First-principles data

* CoMnO2(BO3) in P21/c: r2SCAN+U density ρ 5.03 g/cc, decomposition energy ΔEd (compound minus competing phases) 52 meV atom⁻¹